formula  symmetry  case  functional  remark  result
a-In-Zn-O (cation ratio In:Zn = 1:2)  -  O atom (bonded to 1 In and 3 Zn; 4.00 Å from the defect) at interstitial H (charge -1; as a hydroxyl; nearest metals In at 2.4 Å, Zn at 2.5 Å, Zn at 2.5 Å, In at 2.6 Å and Zn at 3.4 Å)  r²SCAN  such values missed their lab check; a learned potential made the glass; it may ionize in a larger cell; metals trap two of the electrons, and in HSE06 such forms are almost never as stable as charge +1  ¹⁷O QCC (C_Q) 2.61 MHz; asymmetry parameter η of the electric field gradient tensor 0.88
Ru  P63/mmc  ordered alloy with Sb on 1 of 16 Ru sites, Ru15Sb (P-6m2), uncharged cell, stretched in the [0001] direction with all other strains free to relax  RPBE  -  true stress at 1% tensile strain 4.22 GPa; true stress at 2.5% tensile strain 10.1 GPa; true stress at 5% tensile strain 18.6 GPa; true stress at 7.5% tensile strain 25.1 GPa; true stress at 8.8% tensile strain 27.4 GPa; true stress at 10% tensile strain 29.2 GPa
lone N ad-atom on Zn(0001)  -  -  transition-state theory on PBEsol with r²SCAN+rVV10's prefactor  the same calculation in r2SCAN+rVV10 missed its lab check on barriers  hopping rate per path in the easiest direction at 25 °C 12000 s⁻¹; hopping rate per path in the easiest direction at 100 °C 770000 s⁻¹; hopping rate per path in the easiest direction at 250 °C 9.5e+07 s⁻¹; hopping rate per path in the easiest direction at 400 °C 1.4e+09 s⁻¹
the gas-phase protolysis SnCl2 + CH3SH → Sn(CH3S)Cl + HCl  -  -  PBE0-D3(BJ)//ωB97X-D3(BJ)  -  ΔH of reaction at 298 K 29.6 kJ mol⁻¹
an O vacancy with added H near the interface of monoclinic HfO2(001) on amorphous SiO2  -  0.2 Å into the monoclinic HfO2 from interface 1  r²SCAN  one site in one model; the defect moves or rebonds away from this site; includes a wider rearrangement of the stack; its depth differs with its charge; not checked against measurements  hydrogen binding energy (positive when bound, relative to the free atom) for a charge-conserving reaction at q = +1 4.46 eV; hydrogen binding energy (positive when bound, relative to the free atom) for a charge-conserving reaction at q = 0 2.06 eV
clean Cu(100)  -  reacted SF6 (split into F3S (with no bond to the surface) and 3 × F (on Cu)), adsorbed at an areal density of 0.99/nm²  r²SCAN on r²SCAN+rVV10 geometries  other products may be lower  work function Φ of the adsorbate/substrate system 4.62 eV
4H-SiC  P63mc  Sc_Si-Vac_C complex, 4H polytype, charge 0, spin 1/2, on the hexagonal site of C and the quasi-cubic site of Si, about Cs symmetry, nucleus: Si with 3 C at 1.86 to 1.88 Å, with the most spin  HSE06  the isotropic part lacks core polarization  ²⁹Si A-tensor principal component of least magnitude -174 MHz; ²⁹Si principal hyperfine coupling constant (intermediate in magnitude) -176 MHz; largest-magnitude principal value of the ²⁹Si hyperfine tensor -302 MHz
Si(110), with one H on each top Si atom  -  etch step (*Si)(*SiH)2SiI + I(g) → (*SiH)2SiI2 + *Si• (I• breaking the Si-Si back bond), 1.25 nm² cell  transition-state theory on r²SCAN+rVV10  this method missed its lab check on barriers; semilocal DFT tends to lower or remove radicals' barriers; without the halogen atom's spin-orbit coupling  log10 of the rate of passing over the activation barrier in s⁻¹ per available site, gas reactant at 1 Torr, 250 °C 2.1; log10 of the rate of passing over the activation barrier in s⁻¹ per available site, gas reactant at 1 Torr, 600 °C 3.1
In–Sb bond oxidation in In(OH)2(H2O)-SbH2 (InSb cluster model) by aqueous Br2  -  3 additional explicit water molecules, 1 M etchant, stepwise oxidation  LC-ωPBE-D3(BJ)/SMD//B3LYP-D4  this method missed its lab check; no saddle was found, so a constrained structure stands in for it; includes the metal's uptake of water; the metal may hold too few waters  Gibbs free energy of the 1st TS referenced to reactants at infinite separation, Sb–Br forming and Br–Br cleaving, T = 25 °C 8.7 kJ mol⁻¹
aqueous reaction H2O + H16GeSi9 (SMILES [SiH2]1[SiH]2[SiH2][SiH]3[SiH2][SiH]1[SiH2][GeH]([SiH2]2)[SiH2]3) → H18GeOSi9 (SMILES O[SiH2][SiH]1[SiH2][SiH]2[SiH2][GeH2][SiH2][SiH]([SiH2]1)[SiH2]2)  -  pure water as a continuum only, non-dissociated solutes at 1 mol/L  LC-ωPBE-D3(BJ)/SMD//B3LYP-D4  checked against only a few measurements  reaction free energy at 25 °C -4.4 kJ mol⁻¹
Ta(CH3)3Cl2* dissociation to Ta(CH3)2Cl2* and CH3* on the Si-terminated TaSi2(10-12) surface at a precoverage of 6.5 I nm⁻²  -  simulation cell of 1.53 nm² in the surface plane  optB88-vdW//rev-vdW-DF2  the same calculation in rev-vdW-DF2 missed its lab check on clean surfaces' barriers; the surface itself rearranges; an adsorbed state may be short-lived; the layer rearranges into a higher form than its reference, and a lower one may exist; the search may have missed a lower arrangement of the layer; only an estimate, as no saddle converged  activation energy from the adsorbed reactant 1.90 eV
substitutional Rh at the Ta site 4.0 Å below the Al-terminated Al3Ta(110) surface  -  -  BEEF-vdW on rescaled rev-vdW-DF2 geometries  the same calculation in rev-vdW-DF2 missed its lab check on pure metals  substitutional formation energy E_form (Rh supplied by solid rhodium, Ta removed to solid tantalum) -0.45 eV
a-In–Ga–Zn–O with cation ratio In:Ga:Zn = 1:4:1  -  Ga atom (bonded to 6 O; 4.00 Å from the defect) at an O vacancy (charge +2; the missing O was bonded to 3 Ga; nearest metals Ga at 2.4 Å, Ga at 2.7 Å, Ga at 2.9 Å, Ga at 3.3 Å and Ga at 3.5 Å)  r²SCAN  such values missed their lab check; a learned potential made the glass  ⁷¹Ga NMR quadrupolar coupling parameter C_Q -21.8 MHz; asymmetry parameter η of the electric field gradient tensor 0.16
a C vacancy with added 4 H near the interface of SiO2 on the polar faces of 4H-SiC  -  3.8 Å into the 4H-SiC from interface 1, the Si face, (0001), of 4H-SiC against SiO2  HSE06  one site in one model; not checked against measurements  total detachment energy of 4 H to free atoms at unchanged charge state +2 7.96 eV; total detachment energy of 4 H to free atoms at unchanged charge state +1 7.86 eV; total detachment energy of 4 H to free atoms at unchanged charge state 0 9.76 eV; binding energy (positive if bound) relative to 4 free H atoms (Fermi level at the VBM of 4H-SiC) 7.96 eV; binding energy (positive if bound) relative to 4 free H atoms (Fermi level at mid-gap of 4H-SiC) 9.73 eV; binding energy (positive if bound) relative to 4 free H atoms (Fermi level at the CBM of 4H-SiC) 8.70 eV
a-In–Ga–Zn–O with cation ratio In:Ga:Zn = 3:1:2  -  O atom (bonded to 3 In and 1 Zn; 3.96 Å from the defect) at interstitial H (charge -1; as H on metal; nearest metals Zn at 1.7 Å, In at 1.9 Å, In at 2.2 Å, In at 2.8 Å and In at 3.2 Å)  LAK on r²SCAN geometries  such values missed their lab check; a learned potential made the glass; usually not the lowest form at this charge  ¹⁷O QCC (C_Q) 2.36 MHz
c-In2O3  -  As_O center, defect charge +3, off-center As resembling an interstitial next to a vacancy, scattering by free carriers excluded, 1e20 defects per cm³  PBEsol (partly with r²SCAN force constants) + T-matrix and Boltzmann transport  the same calculation in r2SCAN missed its lab check on dopants that give free carriers; the defect's scattering is probably a little low  κph at room temperature for a 20 nm phonon-boundary scattering length 2.64 W/m-K; κph at room temperature for a 100 nm phonon-boundary scattering length 3.60 W/m-K; κph at room temperature for a 1000 nm phonon-boundary scattering length 5.26 W/m-K